Simulation summary

LDA gives Ta4N5 [I4/m] (compare: mixture) a LDA-calculated energy gap of 0.00 eV.

LDA predicts that triclinic Zr₈SnSi₇ [P1̄, triclinic] (compare: mixture) has a LDA-calculated energy gap of 0.00 eV.

LDA predicts that CaAuBi [F-43m] (compare: mixture) has a LDA-calculated energy gap of 0.00 eV.

LDA predicts that monoclinic Ti₅MoN₆ [C2/m, monoclinic] (compare: mixture) has a LDA-calculated energy gap of 0.00 eV.